Simulation summary

According to r²SCAN, LiRh₃H₈ (space group Pm3̄m, #221) has an ω_log (r2SCAN) of 27.1 meV, a clean-limit London penetration depth (r2SCAN) of 76 nm, a ξ0 (clean limit, r2SCAN) of 7 nm, a r2SCAN superconducting gap anisotropy on the Fermi surface of 61 % and an electron–phonon coupling constant times mean square phonon energy in r2SCAN of 5584 meV².
According to HSE, SrPb3GeSe5 (space group Cm) has a theoretical Eg^dir of 1.51 eV.